Computed values

LiS2Y (No. 166) | r2SCAN+rVV10 | average volume per atom 20 A^3/atom